Calculated properties

Ca₂TiCrO₆ in No. 123
functional: PET-OMat-S (machine-learned potential)
arithmetic mean of the Voigt and Reuss shear moduli: 81.97 GPa
Young's modulus (Voigt–Reuss–Hill average): 211.7 GPa
c11: 263.4 GPa
c12: 121.6 GPa
c13: 124.6 GPa
c33: 252.6 GPa

ordered Ba₀.₅Ca₀.₅ZrO₃ in No. 44, +1.5% shear strain between [001] and [010]
functional: PBEsol
mean NN distance: 2.168 angstrom
minimum distance from Zr to its nearest neighbors: 2.068 angstrom
maximum distance from Zr to its first-shell neighbors: 2.130 angstrom